DFT results

Q: What does r2SCAN+SOC give for Sc6CuTe2 (P-62m)?
A: The D(E) averaged from about 0.4 eV below to about 0.4 eV above EF is 1.010 states/eV per atom.

Q: What does r2SCAN+D4 give for the (100) surface of MgZn2S3 (I-4m2) (3.8 Å film)?
A: The calculated Eg is 3.48 eV.

Q: What does HISS give for a neutral N vacancy in TiVN (P3m1) (27-atom cell)?
A: The D(E) averaged from about 0.4 eV below to about 0.4 eV above EF is 0.331 states/eV per atom.

Q: What does DD-RSH-CAM give for Hg substituting for Ga in GaAlB2As4 (Amm2) (1 in 4)?
A: The calculated widest band gap in the vicinity of the Fermi level is 0.390 eV and the calculated HOMO-LUMO gap is 0.000 eV.

Q: What does mBJ give for Re substituting for Ge in half-Heusler TiPtGe (F-43m) (1 in 8)?
A: The total magnetic moment per cell is 1 Bohr magnetons and the maximum site-projected spin moment is 0.552 Bohr magnetons.

Task: estimate the HSE06 result for a slab cut parallel to the (101) plane of Rh5Al (film thickness ~11 Å, {331}-oriented with respect to the parent cubic axes, Co in place of the outermost Rh) (remark: doubtful).
Answer: E_vac − EF 4.27 eV

Task: estimate the r2SCAN result for the Mg3MnO4(100) surface (I4/mmm) (4.3 Å thick film) (remark: not the ground state).
Answer: net spin moment 0.62 Bohr magnetons per atom

Task: estimate the PBEsol result for a Pd-on-Pt substitution (site 3 of 4) in HfPt9Zn2 (P4/mmm) (1/18 substitution).
Answer: substitution energy E_sub 0.05 eV

Q: What does r2SCAN give for the neutral Cr vacancy (site 2 of 3) in TlCr5S8 (C2/m) (28-atom supercell) (remark: not the ground state)?
A: The total magnetic moment per cell is 24 Bohr magnetons and the maximum site-projected spin moment is 2.865 Bohr magnetons.

Q: What does PBEsol give for ZrMnZn4 (F-43m)?
A: The bulk modulus B is 124 GPa.

Task: estimate the OFR2 result for Y8RuIrSe6 (Immm).
Answer: D(E) averaged from about 0.4 eV below to about 0.4 eV above EF 0.591 states/eV per atom

Task: estimate the HSE06+D3(BJ) result for Hf2TaSe3Te3 (Cm).
Answer: D(E) averaged from about 0.2 eV below to about 0.2 eV above EF 0.289 states/eV per atom

Task: estimate the HSE12s result for Sr2Ag2In (C2/c).
Answer: D(E) averaged from about 0.2 eV below to about 0.2 eV above EF 0.547 states/eV per atom

Q: What does PBEsol give for the ordered Mg0.5Cd0.5S0.25Te0.75(010) surface (Cm) (6.7 Å thick film)?
A: The surface energy σ is 0.36 J/m2.

Task: estimate the PBEsol result for CaNiRuGe2 (I-4m2) (remark: without LO-TO splitting).
Answer: highest-frequency Γ mode without LO–TO splitting 294 1/cm

Q: What does r2SCAN give for In3GaAl4As8 (Pm)?
A: The length of lattice vector a is 8.246 Å, the cell length b is 4.122 Å and the unit-cell parameter c is 12.38 Å.

Q: What does PBEsol give for a Ni-on-Pd substitution (4-fold site) in Y2Pd3RhGe4 (C222) (1/9 substitution) (remark: doubtful: it relaxed to a cell whose proportions differ from the given one's by over 8%)?
A: The D(E) averaged from about 0.4 eV below to about 0.4 eV above EF is 0.506 states/eV per atom.

Task: estimate the HSE06+D3(BJ) result for Cl substituting for F (site 4 of 6) in BaBi2F12 (P-1) (1 in 24).
Answer: calculated widest band gap in the vicinity of the Fermi level 5.219 eV and calculated HOMO-LUMO gap 3.258 eV

Task: estimate the HSE06 result for the (010) surface of SrNi2ZnF8 (Cmmm) (10.5 Å film).
Answer: conduction band minimum below the vacuum level 2.79 eV

Q: What does LDA give for a Sb-on-Si substitution in wurtzite-kesterite copper zinc silicon sulfide (1/4 substitution) (remark: doubtful: it includes the strain energy of another functional's geometry)?
A: The substitution energy E_sub is 2.79 eV.

Task: estimate the r2SCAN+D3(BJ)-ATM result for P substituting for N in Zr4BN2 (P21/m) (1 in 8).
Answer: D(E) averaged from about 0.4 eV below to about 0.4 eV above EF 0.402 states/eV per atom

Task: estimate the EV93 result for Ba2H3Br (P-3m1).
Answer: calculated widest band gap in the vicinity of the Fermi level 2.948 eV and calculated HOMO-LUMO gap 2.948 eV

Task: estimate the PBEsol+DMFT result for the (100) surface of Mn2FeNi (I-4m2) (5.2 Å film).
Answer: max. long-lived d moment (PM state) 3.469 Bohr magnetons and instantaneous d-shell moment (maximum over sites) 3.640 Bohr magnetons

Task: estimate the PBEsol result for a Mg-on-Hf substitution in HfNi2Si2 (I4/mmm) (1/5 substitution).
Answer: D(E) averaged from about 0.4 eV below to about 0.4 eV above EF 0.541 states/eV per atom